Computed values

Compound & System & Functional & Remark & Result \\
\hline
the aqueous equilibrium [La(NH3)(H2O)7]³⁺ + H2O ⇌ [La(NH3)(OH)(H2O)7]²⁺ + H⁺ & - & ωB97M-V/C-PCM//B3LYP-D4 with no outer waters and a literature proton hydration energy & the same calculation in ωB97M-V/SMD missed its lab check & acid ionization constant (pK_a) at 25 °C 3.8 \\
dissociation of aqueous [SnCl2(OH)2(H2O)2] into H⁺ and [SnCl2(OH)3(H2O)]⁻ & - & r²SCAN-D4/SMD//B3LYP-D4 with no outer waters and a literature proton hydration energy & the same calculation in ωB97M-V/SMD missed its lab check; the method's mean absolute error on like measurements is 4.0 log units & acid ionization constant (pK_a) at 25 °C 1.5 \\
dissociation of aqueous [Hf(HPO4)(OH)2(H2O)3] into H⁺ and [Hf(HPO4)(OH)3(H2O)2]⁻ & ligand, in any protonation state: phosphate & ωB97M-V/SMD//B3LYP-D4 with no outer waters and a literature proton hydration energy & this method missed its lab check; the method's mean absolute error on like measurements is 4.1 log units & acid ionization constant (pK_a) at 25 °C 1.7; standard reaction free energy ΔG° at 25 °C 9.9 kJ/mol \\
dissociation of aqueous [Co(NH3)2(H2O)4]²⁺ into [Co(NH3)2(OH)(H2O)3]⁺ and H⁺ & - & LC-ωPBE-D3(BJ)/SMD//B3LYP-D4 with no outer waters and a literature proton hydration energy & the same calculation in ωB97M-V/SMD missed its lab check; the method's mean absolute error on like measurements is 4.1 log units & acid ionization constant (pK_a) at 25 °C 12.3 \\